crystal; symmetry; case; theory; remark; result
m-HfO2; -; Cr interstitial, with the pure elements as reservoirs; r²SCAN with HSE06 band edges; "a lower state may be missing; not checked against measurements"; "defect formation energy with EF halfway between the VBM and CBM 1.52 eV; ground-state defect charge for EF − EV = Eg/2 2 e"
a-InGaZnO4 (low density, 5.24 g/cc); -; "O atom (neighbours Ga at 1.84 Å (which has 4 O), Zn at 1.94 Å (4 O), In at 2.08 Å (5 O); 3.29 Å from the defect) at an O vacancy (charge 0; the missing O was bonded to 1 In, 1 Ga and 1 Zn; nearest metals Zn at 1.6 Å, Ga at 1.8 Å, In at 2.5 Å, Zn at 2.6 Å and In at 3.1 Å)"; r²SCAN; "not checked against measurements; a learned potential made the glass; with the core hole its sign may differ"; "O 1s binding energy shift without final-state effects, relative to the O average in the defect-free film -0.19 eV; initial-state chemical shift of the O 1s XPS binding energy from the same atom's defect-free value -0.87 eV"
methylated amorphous SiO2 (a model of SiOCH), with 2.8 Si-CH3 and 1.4 OH per nm²; -; "bis(acetylacetonato)dicarbonylruthenium adsorbed on a full inhibitor layer of bis(dimethylamino)dimethylsilane (bound by SiMe2(NMe2)2 + H* → SiC4H12N* + C2H7N; 0.7 per nm²), 1.45 nm² cell"; transition-state theory on rev-vdW-DF2//r²SCAN+rVV10; "not checked against measurements; one patch of a glass that a learned potential made; the slab may have a lower form; with estimated vibrations"; "kB T² d ln k_des/dT for molecular desorption at 250 °C 0.61 eV; log10 of the molecular desorption rate constant in s⁻¹ at 150 °C 11.4; log10 of the molecular desorption rate constant in s⁻¹ at 250 °C 12.8"
diamond cubic Si; Fd-3m; B substitutional paired with a Se substitutional, charge +1, atom: Se with 1 B at 2.46 Å and 3 Si at 2.50 Å, part of the defect; r²SCAN ΔSCF; "such values missed their lab check, which had only other elements; one k-point can split like atoms by about 0.3 eV; less sure, as charge may have moved towards the hole"; "Se 3d binding energy minus that of selenium substituting for silicon in charge state 0 0.87 eV; final-state relaxation contribution to the Se 3d BE shift (reference: Se on the Si sublattice at charge 0) 0.09 eV"
Ti(CH2)Cl3* → TiCl3* + CH2* on TiSi2(021) (C49, Si-term., a < c < b); -; -; rev-vdW-DF2; this method missed its lab check; transition-state energy relative to the adsorbed reactant 0.46 eV
anatase TiO2; I41/amd; Cu substitutional on Ti, charge +2, spin 5/2, about Cs symmetry, nucleus: O with 2 Ti at 1.92 to 1.95 Å and 1 Cu at 1.98 Å, 1.98 Å from the atom with the most spin, mean of 2 alike; HSE06; a lower, rearranged state exists; l = 1 component of the spin population in the atom's PAW sphere 0.150 electrons
CH3CHC* dissociation to CH2CHC* + H* at the (321) surface of molybdenum; -; -; RPBE//rev-vdW-DF2; -; transition-state energy relative to the adsorbed reactant 0.19 eV
hydroxylated (-111) surface of monoclinic ZrO2, with 4.5 bridging OH groups per nm²; -; reaction O-H* + Ru(tmm)(CO)3 → O-Ru(CO)3(tmm·H)* (Ru(tmm)(CO)3 = tricarbonyl(trimethylenemethane)ruthenium), 1.33 nm² cell; r²SCAN+rVV10; -; "length of the H-C bond created by the reaction, measured in the product 1.08 Å; length of the Ru-O bond created by the reaction, measured in the product 2.05 Å"